Simulation summary

At the PBE level, CaNiF3 in Pm-3m shows a magnetization M of 0.25 μB/atom.
At the LDA level, TiTaCu2 in P4/mmm, no. 123 shows a magnetization M of 0.00 μB/atom.
According to PW91, VAlNAs in P3m1, no. 156 has a magnetization M of 0.50 μB/atom.
According to r2SCAN, CoNi3Al4 in Im-3m, no. 229 has a magnetization M of 0.18 μB/atom.